Formula & System & Functional & Remark & Result \\
\hline
Re_6 cluster on β-Si₃N₄(10-10) with 4.5 NH₂ and 4.5 NH groups per nm² & lowest form found, unreacted with the surface & DFT (PBEsol) & the same calculation in r2SCAN+rVV10 missed its lab check; may include a change of the surface itself; rests on an intact structure that is metastable against reacting with the surface & energy to detach one atom as an isolated adatom 7.73 eV; energy to split into adsorbed clusters of 4 and 2 atoms 7.75 eV; energy to split into adsorbed clusters of 3 and 3 atoms 8.97 eV \\
a 4-atom Cu cluster on Si(110), with one H on each top Si atom & lowest form found, unreacted with the surface & r2SCAN+rVV10 & this method missed its lab check; includes a change of depth between the clusters; rests on an intact structure that is metastable against reacting with the surface & energy to detach one atom as an isolated adatom 1.57 eV; energy to split into adsorbed clusters of 2 and 2 atoms 1.70 eV \\
a 3-atom Fe cluster on α-cristobalite SiO2(101) with 4.9 single silanols per nm² & lowest form found, unreacted with the surface & rev-vdW-DF2 & the same calculation in r2SCAN+rVV10 missed its lab check; may include a change of the surface itself; rests on an intact structure that is metastable against reacting with the surface & energy to detach one atom as an isolated adatom 2.09 eV \\
a 6-atom Al cluster on bare TiC(100) & lowest form found, unreacted with the surface & r2SCAN+rVV10 & this method missed its lab check; a much lower form may have been missed; a larger cell may hold a lower, longer shape & energy to detach one atom as an isolated adatom 1.67 eV \\